{"formula": "RbHgI3", "sg": "P-1", "xc": "r²SCAN", "formation energy from the elements [eV/atom]": -0.9}
{"formula": "AcIn3", "sg": "P6_3/mmc", "xc": "r²SCAN", "formation energy from the elements [eV/atom]": -0.6}
{"formula": "Mn2SbF", "sg": "P4/mmm", "xc": "r2SCAN+rVV10", "formation energy from the elements [eV/atom]": -1.0}
{"formula": "Rb2Pb(TeO3)2", "sg": "R-3m", "xc": "r²SCAN", "formation energy from the elements [eV/atom]": -1.4}
{"formula": "caustic soda", "sg": "Cmcm", "experimental value": "formation enthalpy -425 kJ/mol (rhombic, 298 K)", "xc": "r²SCAN", "formation energy from the elements [eV/atom]": -1.4}
{"formula": "rubidium bisulfate", "sg": "P1", "experimental value": "RbHSO4 (P21/c): formation enthalpy -1145 kJ/mol (298 K)", "xc": "rev-vdW-DF2", "formation energy from the elements [eV/atom]": -1.6}
{"formula": "LiCoPO4", "sg": "Cc", "xc": "r2SCAN+U", "formation energy from the elements [eV/atom]": -2.3}
{"formula": "CdS", "sg": "R3m", "experimental value": "CdS (P63mc): formation enthalpy -161.9 kJ/mol (single crystal, 298 K)", "xc": "GGA-PBE", "formation energy from the elements [eV/atom]": -0.5}
{"formula": "IrPTe", "sg": "P2_13", "xc": "GGA-PBE", "formation energy from the elements [eV/atom]": -0.5}
{"formula": "CoNi3", "sg": "Pnma", "xc": "r²SCAN", "formation energy from the elements [eV/atom]": 0.0}
{"formula": "NiPd2Au", "sg": "P4/mmm", "xc": "r²SCAN", "formation energy from the elements [eV/atom]": 0.0}
{"formula": "ScWC2", "sg": "I4_1/amd", "xc": "r²SCAN", "formation energy from the elements [eV/atom]": -0.4}
{"formula": "BaCuBS3", "sg": "C2/m", "xc": "r²SCAN", "formation energy from the elements [eV/atom]": -1.1}
{"formula": "Ta2Os4PtAu", "sg": "I4/mmm", "xc": "GGA-PBE", "formation energy from the elements [eV/atom]": -0.2}
{"formula": "Cu2ZnTe3", "sg": "Imm2", "xc": "r2SCAN+rVV10", "formation energy from the elements [eV/atom]": -0.2}
{"formula": "Be2CrF7", "sg": "R-3", "xc": "r2SCAN+U", "formation energy from the elements [eV/atom]": -3.3}
{"formula": "LaZrPN4", "sg": "P2_1/m", "xc": "r²SCAN", "formation energy from the elements [eV/atom]": -1.5}
{"formula": "Sb(NH3)Cl7", "sg": "P1", "xc": "r2SCAN+D4", "formation energy from the elements [eV/atom]": -0.7}
{"formula": "GdFeIr", "sg": "Imma", "xc": "GGA-PBE", "formation energy from the elements [eV/atom]": -0.5}
{"formula": "AuZn", "sg": "P2_13", "experimental value": "AuZn (Pm-3m): formation enthalpy -46.1 kJ/mol, or -0.239 eV/atom (298 K)", "xc": "GGA-PBE", "formation energy from the elements [eV/atom]": -0.2}
{"formula": "SiHTe", "sg": "P6_4", "xc": "r²SCAN", "formation energy from the elements [eV/atom]": 0.0}
{"formula": "HfVF6", "sg": "Fm-3m", "xc": "r2SCAN+U", "formation energy from the elements [eV/atom]": -3.7}
{"formula": "LiFeF4", "sg": "P-1", "xc": "r²SCAN", "formation energy from the elements [eV/atom]": -2.8}
{"formula": "TiBN", "sg": "Cmcm", "xc": "r²SCAN", "formation energy from the elements [eV/atom]": -1.2}